Task: estimate the PBEsol result for SnGeSeS3 (P1, triclinic).
Answer: average electron effective mass 0.29 m_e